Task: estimate the r2SCAN+U result for CoB2O4 in Imm2.
Answer: highest magnetic moment on any atom 2.57 μB, μ0M 0.00 T and energy change from FM to the most stable non-FM ordering -2 meV per magnetic atom

Q: What does r2SCAN+U+rVV10 give for CdMnWI7 in #12?
A: The highest magnetic moment on any atom is 4.59 μB, the μ0M is 0.00 T and the energy change from FM to the most stable non-FM ordering is -1 meV per magnetic atom.

Q: What does r2SCAN give for PmCuSi in #109 (remark: 4f moments left out)?
A: The highest magnetic moment on any atom is 0.03 μB, the μ0M is 0.02 T and the magnitude of the spin polarization at the Fermi level is 6 %.

Task: estimate the PBE result for sodium cobalt(II) phosphate in #4.
Answer: highest magnetic moment on any atom 2.36 μB, μ0M 0.00 T and energy change from FM to the most stable non-FM ordering -1 meV per magnetic atom

Task: estimate the r2SCAN+U result for FePdTeO6 in #149.
Answer: highest magnetic moment on any atom 3.55 μB, μ0M 0.00 T and energy change from FM to the most stable non-FM ordering -2 meV per magnetic atom

Task: estimate the r2SCAN result for Cu2MnFeS4 in I-42m.
Answer: highest magnetic moment on any atom 3.69 μB, μ0M 0.08 T, magnitude of the spin polarization at the Fermi level 68 % and energy change from FM to the most stable non-FM ordering -92 meV per magnetic atom

Task: estimate the r2SCAN result for UB3C3 in #223.
Answer: highest magnetic moment on any atom 2.44 μB, μ0M 0.61 T, magnitude of the spin polarization at the Fermi level 100 % and energy change from FM to the most stable non-FM ordering 16 meV per magnetic atom

Q: What does r2SCAN give for FeTiN2 in #141?
A: The highest magnetic moment on any atom is 3.42 μB, the μ0M is 0.00 T, the magnitude of the spin polarization at the Fermi level is 0.0 % and the energy change from FM to the most stable non-FM ordering is -23 meV per magnetic atom.